According to PBEsol, the (110) surface of ScAlN2 in P4/mmm (8.6 Å film) has an EA of 2.40 eV. According to PBEsol, the (001) face of SnGeSi in C2/m (5.3 Å film, hydrogen-capped) has an EA of 3.79 eV. At the PBEsol level, the (110) face of HfTiO₄ (hafnium titanium oxide) in I4₁md (4.7 Å film) shows an EA of 4.01 eV. At the PBEsol level, a (100)-oriented film of Ga₂Al₃As₅ (gallium aluminum arsenide) (about 8 Å thick ({110} on the underlying cubic axes), with Sb for the outermost As) shows an EA of 4.09 eV. At the r2SCAN+rVV10 level, a sheet of 2H-WTe2 in P63/mmc (3 layers) shows an EA of 3.74 eV. According to PBEsol, the (010) face of KNa₂Cl₃ (potassium sodium chloride) in Immm (14.8 Å film) has an EA of 1.51 eV. According to PBE, the (112̄0) face of Ga₂PSb in P3m1 (6.2 Å film) has an EA of 4.60 eV. Experimentally, InN (P63mc) has an electron affinity of 5.8 eV (approximate value). According to HSE06, the (110) face of InN (indium nitride) in F4̄3m (3.6 Å film) has an EA of 4.07 eV.